Computed values

## BaYCo<sub>4</sub>O<sub>7</sub> (#8)
r²SCAN+U results
net magnetic moment: 0.08 μB per atom

## KNaCdTe<sub>2</sub> (#119)
r²SCAN results
net magnetic moment: 0.00 μB per atom

## PrPd7B (P4/nmm)
r²SCAN+rVV10 results
remark: 4f moments left out
net magnetic moment: 0.00 μB per atom

## KAgIn<sub>2</sub>Te<sub>4</sub> (#82)
r²SCAN+rVV10 results
net magnetic moment: 0.00 μB per atom